Calculations on Fe5Ga3 (Cmmm, #65) with r2SCAN yield a mass density of 7.98 g/cc, a decomposition energy ΔE_d (compound minus competing phases) of 28 meV atom⁻¹, a cohesive energy (E_coh) of 4.07 eV per atom and a DOS at E_F of 0.36 per eV per atom.
With rev-vdW-DF2, we obtain for ordered MoTe0.5Se1.5 (P3m1, #156) a mass density of 7.12 g/cc and a decomposition energy ΔE_d (compound minus competing phases) of 19 meV atom⁻¹.
With r2SCAN, we obtain for LuCu4Al8 (I4/mmm, #139) a mass density of 5.58 g/cc, a decomposition energy ΔE_d (compound minus competing phases) of 3 meV atom⁻¹, a cohesive energy (E_coh) of 4.06 eV per atom and a DOS at E_F of 0.26 per eV per atom.
Calculations on Nd2RhCu (P21/m) with r2SCAN yield a mass density of 8.15 g/cc, a decomposition energy ΔE_d (compound minus competing phases) of -12 meV atom⁻¹ and a DOS at E_F of 0.69 per eV per atom.
With r2SCAN+rVV10, we obtain for Cs2ZnZrSe4 (Fddd) a mass density of 4.37 g/cc, a decomposition energy ΔE_d (compound minus competing phases) of 37 meV atom⁻¹ and a cohesive energy (E_coh) of 3.90 eV per atom.
With r2SCAN, we obtain for Cs2K2OI2 (I4/mmm) a mass density of 3.60 g/cc, a decomposition energy ΔE_d (compound minus competing phases) of -9 meV atom⁻¹ and a cohesive energy (E_coh) of 2.74 eV per atom.
Calculations on Ba4InBi4 (P-43n, #218) with r2SCAN yield a mass density of 6.35 g/cc, a decomposition energy ΔE_d (compound minus competing phases) of 34 meV atom⁻¹, a cohesive energy (E_coh) of 3.17 eV per atom and a DOS at E_F of 0.62 per eV per atom.
With r2SCAN, we obtain for Sr2MgGe2O7 (P-421m) a mass density of 4.27 g/cc, a decomposition energy ΔE_d (compound minus competing phases) of -10 meV atom⁻¹ and a cohesive energy (E_coh) of 5.36 eV per atom.
Calculations on Nd6NpO12 (R-3, #148) with r2SCAN yield a mass density of 7.19 g/cc and a decomposition energy ΔE_d (compound minus competing phases) of -87 meV atom⁻¹.
Calculations on lithium niobite (LiNbO2) with r2SCAN yield a mass density of 5.75 g/cc, a decomposition energy ΔE_d (compound minus competing phases) of -116 meV atom⁻¹ and a cohesive energy (E_coh) of 6.03 eV per atom.
With r2SCAN, we obtain for Al2WO6 (P42/mnm) a mass density of 6.40 g/cc, a decomposition energy ΔE_d (compound minus competing phases) of 13 meV atom⁻¹ and a cohesive energy (E_coh) of 6.43 eV per atom.
Calculations on Sc3Pt2 (P-3m1, #164) with r2SCAN+rVV10 yield a mass density of 8.68 g/cc, a decomposition energy ΔE_d (compound minus competing phases) of 8 meV atom⁻¹, a cohesive energy (E_coh) of 6.10 eV per atom and a DOS at E_F of 0.49 per eV per atom.
Calculations on CdSnBi2 (I-42d) with r2SCAN+rVV10 yield a mass density of 7.18 g/cc, a decomposition energy ΔE_d (compound minus competing phases) of 82 meV atom⁻¹, a cohesive energy (E_coh) of 2.39 eV per atom and a DOS at E_F of 0.04 per eV per atom.
With optB86b-vdW, we obtain for BaIrSi (P4/nmm, #129) a mass density of 7.34 g/cc, a decomposition energy ΔE_d (compound minus competing phases) of -21 meV atom⁻¹ and a DOS at E_F of 0.77 per eV per atom.
Calculations on Pd9ZnSb2 (P4/mmm, #123) with r2SCAN yield a mass density of 11.20 g/cc, a decomposition energy ΔE_d (compound minus competing phases) of 25 meV atom⁻¹, a cohesive energy (E_coh) of 4.01 eV per atom and a DOS at E_F of 0.273 per eV per atom.
With r2SCAN+U, we obtain for trirutile-type lithium hexafluoromolybdate(IV) (P4_2/mnm, #136) a mass density of 3.74 g/cc and a decomposition energy ΔE_d (compound minus competing phases) of -41 meV atom⁻¹.
With r2SCAN, we obtain for Al6Ge5 (R-3c, #167) a mass density of 3.95 g/cc, a decomposition energy ΔE_d (compound minus competing phases) of 47 meV atom⁻¹ and a cohesive energy (E_coh) of 3.68 eV per atom.
Calculations on BaGdPd4Si4 (P4/mmm, #123) with r2SCAN yield a mass density of 7.21 g/cc, a decomposition energy ΔE_d (compound minus competing phases) of 66 meV atom⁻¹, a cohesive energy (E_coh) of 4.91 eV per atom and a DOS at E_F of 0.50 per eV per atom.
Calculations on La3Ag2Zn2Si4 (Immm, #71) with r2SCAN yield a mass density of 6.23 g/cc, a decomposition energy ΔE_d (compound minus competing phases) of 19 meV atom⁻¹, a cohesive energy (E_coh) of 4.17 eV per atom and a DOS at E_F of 0.48 per eV per atom.
Calculations on Pb3SnO8 (Immm, #71) with r2SCAN yield a mass density of 8.86 g/cc, a decomposition energy ΔE_d (compound minus competing phases) of 11 meV atom⁻¹, a cohesive energy (E_coh) of 4.05 eV per atom and a DOS at E_F of 0.02 per eV per atom.
With r2SCAN, we obtain for W2Al3Ge (P1, #1) a mass density of 9.61 g/cc, a decomposition energy ΔE_d (compound minus competing phases) of 48 meV atom⁻¹, a cohesive energy (E_coh) of 5.19 eV per atom and a DOS at E_F of 0.23 per eV per atom.
Calculations on MgSn2O5 (Cc, #9) with r2SCAN yield a mass density of 5.96 g/cc, a decomposition energy ΔE_d (compound minus competing phases) of 39 meV atom⁻¹ and a cohesive energy (E_coh) of 4.92 eV per atom.
Calculations on Cu2MgSiTe4 (I-42m) with r2SCAN yield a mass density of 5.15 g/cc, a decomposition energy ΔE_d (compound minus competing phases) of 24 meV atom⁻¹ and a cohesive energy (E_coh) of 3.25 eV per atom.
As measured, FeCo (phase not stated) has a density of 8031 kg/m³. Calculations on FeCo (R-3m, #166) with r2SCAN yield a mass density of 8.24 g/cc, a decomposition energy ΔE_d (compound minus competing phases) of 229 meV atom⁻¹, a cohesive energy (E_coh) of 4.69 eV per atom and a DOS at E_F of 0.58 per eV per atom.